Computed values

Sn2ZnMgAs4 in I-4, gallium atom occupying a tin lattice site (site 1 of 2), on 1 of 10 sublattice sites / r²SCAN / lattice constant a: 5.946 Å / unit-cell edge length c: 11.83 Å / ⟨d⟩ from the doped site to its 4 NNs: 2.464 Å / ΔV_atom/V_atom: -1.215 %
Cu2CdGeS3Te in Cm, (010) surface, 7.9 Å film / HISS+SOC / ionization potential: 6.5 eV
Al8Ca3Ba in Cm, tin atom occupying an aluminum lattice site (site 2 of 4), on 1 of 24 sublattice sites / LDA (remark: doubtful: it includes the strain energy of another functional's geometry) / substitution energy E_sub: -0.3 eV
HfBa2OS3 in Immm, (010) face, d_slab = 7.5 Å / HSEsol / electron affinity (EA): 2.5 eV
Nb3Ru7Ir2 in P-4m2, neutral Nb vacancy (next to 4 Ir and 8 Ru), 48-atom cell, from the pure elements / r²SCAN / E_form: 4.7 eV
Bi2PtSe in R-3m, (11-20) face, d_slab = 4.0 Å / HISS / electron work function: 4.5 eV
Ti2ZrScP2 in I4mm, (100) face, d_slab = 5.5 Å / LDA / electron work function: 3.7 eV
Sn2OFBr in Cmme / MS-B86bl / harmonic mean of the directional hole effective masses: 1.573 m_0
NbMo3S8, neutral Mo vacancy (site 2 of 3) in a sheet, 36-atom cell, from the pure elements / PBEsol / E_form: 7.3 eV
W2Mo2Se3Te5 in P3m1, neutral W-on-Mo antisite (site 1 of 2), 36-atom cell / r2SCAN+rVV10 / computed maximum bandgap in the neighbourhood of the Fermi energy: 0.683 eV / computed energy gap between occupied and unoccupied states: 0.683 eV
Ga3Cu3Rh in P63/m / PET-MAD-S 1.6 (machine-learned potential) / volume per atom: 13 Å^3/atom
Ba6RhSb2 in P31m, neutral Sb interstitial, 27-atom cell, from the pure elements / MACE-MPA-0 (machine-learned potential) / E_form: -1.8 eV
M-type gadolinium orthotantalate, (010) face, d_slab = 16.5 Å / HSE06 / maximum local spin moment: 6.936 μB
Ga2ZnAu2La in P-3m1, (11-20) face, d_slab = 4.4 Å / HSEsol / average DOS within approximately ±0.2 eV of the Fermi level: 0.577 states/eV per atom
In8N3Sb5 in Cm / LDA / average DOS within approximately ±0.4 eV of the Fermi level: 0.241 states/eV per atom
SrSiAs2O8, (100)-oriented slab, about 12 Å thick, orientation given in the ordered crystal's axes, with sulfur in place of the outermost oxygen / PBEsol / average DOS within approximately ±0.2 eV of the Fermi level: 0.364 states/eV per atom
NaCuF3 (sodium trifluorocuprate) in Pnma, (001) face, d_slab = 5.4 Å / r2SCAN+D4 / electron affinity (EA): 5.1 eV
CsVSe2 in C2/c / r²SCAN / ΔHf: -1.2 eV per atom
TaWS3Te in Cm, sheet, 1 layer / LDA / average DOS within approximately ±0.2 eV of the Fermi level: 0.561 states/eV per atom
AlZn3Ag3 in P63/m, (0001) face, d_slab = 11.1 Å / PET-OMat-S (machine-learned potential) / γ_surf: 0.6 J/m^2
Ni6Ca2GeC in R-3m, silver atom occupying a nickel lattice site, on 1 of 24 sublattice sites / PBEsol / average DOS within approximately ±0.4 eV of the Fermi level: 0.521 states/eV per atom
Mo3NbSe4Te4 in P3m1, chromium atom occupying a molybdenum lattice site (next to 6 Se), on 1 of 9 sublattice sites / rVV10 (remark: doubtful: a missing or small moment may come from starting with too little spin, or none) / net magnetic moment of the simulation cell (spin only): 0.018 μB
CrPt12Pd3 in P4/mmm / PBEsol+DMFT / maximum long-time d-shell magnetic moment in the paramagnetic phase: 3.424 μB / largest instantaneous d-shell moment m_inst: 3.684 μB
Ti4NbCN4 in R3m, neutral N vacancy (site 4 of 4), 40-atom cell / HISS / average DOS within approximately ±0.4 eV of the Fermi level: 0.305 states/eV per atom